DFT results

formula, symmetry, system, theory, remark, result
In3Rh2Ti3, "P-62m, #189", "neutral In-on-Ti antisite (In_Ti), 24 atoms per supercell, pure elements as reference", HSE06, doubtful: it includes the strain energy of another functional's geometry, E_f 1.35 eV
Y5PdIn4, P4/mmm, "(110) surface, 9.9 Å film", PET-OMAD-S (machine-learned potential), -, surface formation energy 0.90 J/m²
Zn4Au3PdBa2, "P-4m2, #115", "Au-site Ga (Ga_Au) (4-fold site), site fraction 1/12", LDA, doubtful: it includes the strain energy of another functional's geometry, substitutional energy 0.34 eV
GaCaI3, "C2/m, #12", "neutral Ca vacancy (V_Ca), supercell size: 30 atoms", HSE06, -, calculated largest energy gap near the Fermi level 2.078 eV; calculated occupied-unoccupied gap 2.078 eV
Zn4Ag8La, "C2/m, #12", "neutral Ag-on-Zn antisite (Ag_Zn), 26 atoms per supercell, pure elements as reference", SevenNet-0 (machine-learned potential), -, E_f 0.25 eV
GeO2, "I-4, #82", -, r2SCAN, -, unit-cell parameter a 9.017 Å; c lattice constant 5.051 Å
Cu2MoSe4, I-42m, "sheet, 1 layer", r2SCAN+rVV10, -, mean nearest-neighbor separation 2.372 Å; thickness d from the bottommost to the topmost atom 2.804 Å; unit-cell parameter a 5.503 Å
BaSiSe3, C2/m, "In substituting for Si, 1 in 8", vdW-DF-cx, doubtful: it includes the strain energy of another functional's geometry, substitutional energy 1.31 eV
La3BiO6, R-3, "Lu substituting for La, 1 in 12", DD-RSH-CAM, -, calculated largest energy gap near the Fermi level 4.550 eV; calculated occupied-unoccupied gap 4.550 eV
ReZnF6, "R-3, #148", -, HSE06, doubtful, calculated largest energy gap near the Fermi level 3.953 eV
CaLi2Ge, "Fm-3m, #225", "(1 1 0) face, film 6.9 angstroms in thickness", r2SCAN+D3(BJ)-ATM, -, mean density of states in a window of roughly ±0.2 eV centred on EF 0.163 states/eV per atom
Ru3GeSi2, "P4/mmm, #123", "(1 1 0) face, film 8.3 angstroms in thickness", LDA, -, workfunction 5.15 eV
Ga3N2As, "P3m1, #156", -, r2SCAN+SOC, -, mean density of states in a window of roughly ±0.4 eV centred on EF 0.080 states/eV per atom
InPS3Se, P1, "Cl substituting for S (site 2 of 3), 1 in 18", HSE06, -, unit-cell parameter a 5.799 Å; b 6.029 Å; c lattice constant 6.280 Å; change in cell volume per atom 2.293 %
Cu2HPS4, "P1, #1", -, SG4, -, volume 16.1 Å³ per atom
Co3Sc2Si, "P6_3/mmc, #194", "Si-site In (In_Si), site fraction 1/6", rev-vdW-DF2, doubtful: it includes the strain energy of another functional's geometry, substitutional energy 2.33 eV
half-Heusler RhThSb, -, "(1 1 0) face, film 11.7 angstroms in thickness", r2SCAN, -, mean nearest-neighbor separation 2.767 Å; slab thickness d between the centres of the outermost atoms 9.673 Å; minimum atomic pair distance r_min 2.649 Å
Sc3AuO6, P-1, "(100) surface, 6.4 Å film", r2SCAN, -, calculated energy band gap 2.58 eV
Co3RuLa2, "P6_3/mmc, #194", "(10-10) face, film 13.3 angstroms in thickness", HSE06, -, mean density of states in a window of roughly ±0.2 eV centred on EF 0.432 states/eV per atom; spin polarization near EF -6.57 %; maximum site-projected spin moment 2.019 Bohr magnetons
TlSe-type InGaTe2, I4/mcm, "Fe substituting for Ga, 1 in 8", B3PW91, doubtful, total spin moment per cell 3 Bohr magnetons
CoPtNi4, Cmmm, -, EAM (force field), -, volume 11.3 Å³ per atom
Zn3Pt4ScSr2, "P-4m2, #115", -, HSE06, -, mean density of states in a window of roughly ±0.4 eV centred on EF 0.346 states/eV per atom
PbO2, Pnma, "(100) surface, 8.1 Å film", MS-B86bl, -, E_vac − E_VBM 6.82 eV
ZrCu2Ga, P63/mmc, -, HSE06, -, mean density of states in a window of roughly ±0.2 eV centred on EF 0.321 states/eV per atom